DFT results

Li2TaNbO6 (R-3) by r2SCAN meta-GGA => frequency of the lowest Γ-point optical mode (negative values denote imaginary frequencies) -114.6 cm⁻¹, average ε_∞ 5.291, isotropically averaged refractive index n(λ → ∞) 2.300, extraordinary minus ordinary refractive index 0.092